Simulation summary

Formula; Case; Method; Calculated E_g^dir [eV]
beta-KBH4(1 0 0); 7.0 Å film; hybrid DFT (HSE06); 6.226